{"compound": "ZrO2", "space_group": "Pca21", "system": "interstitial Ar", "method": "DD-RSH-CAM", "remark": "the guest may have taken a host atom's site", "distance from the Ar atom to its nearest neighbour, Zr (charge +2) [Å]": 2.46}